First-principles data

1. CsGaCuAs2 in P-4m2: LDA (remark: doubtful) density of states within about 0.2 eV of the Fermi energy 0.218 states/eV per atom
2. Hg5 S1 Se4 in R3m, #160, +2% uniaxial strain along [0001]: r²SCAN energy difference ΔE with respect to the unstrained lattice 2.008 meV per atom, σ_uniaxial (tensile > 0) 1.146 GPa
3. GaInO3 in C2/m: PBEsol shortest In nearest-neighbour distance 2.066 Å, maximum distance from In to its first-shell neighbors 2.371 Å
4. LaIr2 in Fd-3m, +2.4% uniaxial strain along [110]: r²SCAN density of states within about 0.2 eV of the Fermi energy 0.538 states/eV per atom
5. Cl3 I3 Rb2 Te1 in R3m, #160: SevenNet-0 (machine-learned potential) volume 42 Å^3/atom
6. Hf in Fm-3m, #225: PBEsol bulk modulus K 108 GPa [expt.: Hf (P63/mmc): bulk modulus = 108.9 GPa (298 K)]
7. NbAl5 in P6322: LAK ΔEf -0.2 eV atom⁻¹
8. GeSb2Se2Te2 in R-3m, at 3 GPa: PBEsol density of states within about 0.2 eV of the Fermi energy 0.441 states/eV per atom